Calculated properties

Within r²SCAN+U, MoTeO6 (P21) is found to have a magnetization M of 0.0 Bohr magnetons per atom.
Within r²SCAN, Ga3 Nb1 Rh4 (P2₁/m) is found to have an E_hull (compound itself excluded from the hull) of 31 meV per atom and a density of states at the Fermi energy of 0.31 per eV per atom.
Ag2 Ba3 O5 (Pbca) was studied in r²SCAN, where its cell volume per atom equals 18 Å3/atom.
Co1 La2 Li1 O6 (R-3) was studied in r²SCAN, where its theoretical density equals 6.58 g/cm^3 and its cohesive energy equals 5.72 eV atom⁻¹.
Within r²SCAN, Pd7 Se2 (P2₁/c) is found to have a theoretical density of 10.54 g/cm^3, an E_hull (compound itself excluded from the hull) of 17 meV per atom, a cohesive energy of 3.92 eV atom⁻¹ and a density of states at the Fermi energy of 0.47 per eV per atom.
Lu1 Ni4 (P3₁12) was studied in r²SCAN (remark: the magnetic order is undecided), where its magnetization M equals 0.2 Bohr magnetons per atom.
Within r²SCAN, La2 O4 Sr1 (I-42d) is found to have a cell volume per atom of 15 Å3/atom.
TlBi11In20O48 (C2) was studied in r²SCANh, where its cell volume per atom equals 15 Å3/atom.
Within r²SCAN, the (001) face of Ag1 Nb2 Se4 (Cmcm) is found to have a surface energy γ of 0.4 J/m^2.
Within r²SCAN, HfAl (P4/mmm) is found to have an elastic shear modulus of 70 GPa and an E of 175 GPa.
Within r²SCAN, Li2 N2 Ti1 (P4₂/nmc) is found to have a theoretical density of 2.96 g/cm^3, an E_hull (compound itself excluded from the hull) of 91 meV per atom and a cohesive energy of 4.64 eV atom⁻¹.
CoTiTaO6 (Cmm2) was studied in r²SCAN+U, where its magnetization M equals 0.0 Bohr magnetons per atom.
Within r²SCAN, Nb2WO8 (Pmmn) is found to have a theoretical density of 5.37 g/cm^3, an E_hull (compound itself excluded from the hull) of 10 meV per atom and a cohesive energy of 6.63 eV atom⁻¹.
Within HSE06, Al1 As1 S1 Zn1 (R3m) is found to have an E_form of -0.8 eV atom⁻¹.
Within r²SCAN, Na2 Ni1 O4 Zn1 (C2/c) is found to have a magnetization M of 0.0 Bohr magnetons per atom.
S5 Se1 W3 (Cmc2₁) was studied in HSE06 with spin-orbit coupling, where its ΔE_g (smallest vertical gap minus band gap, HSE06 with SOC) equals 0.19 eV and its SOC-induced band gap narrowing (HSE06) equals 0.05 eV.
Within r²SCAN+rVV10, the (201) surface of Ac2MgSiN4 (Pnma) is found to have a CBM depth below vacuum (semi-local functional) of 1.82 eV and an ionization potential (semilocal DFT) of 2.97 eV.
Within r²SCAN, Ga2 Ho3 Ni6 (Im-3m) is found to have a theoretical density of 9.64 g/cm^3, an E_hull (compound itself excluded from the hull) of -19 meV per atom and a density of states at the Fermi energy of 0.61 per eV per atom.
Within r²SCAN+rVV10, Al2 C1 S1 (P-3m1) is found to have a magnetization M of 0.0 Bohr magnetons per atom.
Within r²SCAN+rVV10, VSbO₄ (vanadium antimonate) (P2₁/c) is found to have an incompressibility of 28 GPa.
GaN (gallium nitride) (P4/nmm) was studied in r²SCAN+rVV10, where its magnetization M equals 0.0 Bohr magnetons per atom.
Within r²SCAN, the (111) face of Cu9 Ga2 Ir1 Pt4 (I4/mmm) is found to have a r²SCAN adsorption energy E_ads of molecularly adsorbed CH₄ of -0.09 eV.
Within r²SCAN, In1 Sr7 (Cmcm) is found to have a cell volume per atom of 51 Å3/atom.
Bi1 Ni2 O14 Re2 Ta1 (P3) was studied in r²SCAN+U+rVV10, where its magnetization M equals 0.0 Bohr magnetons per atom.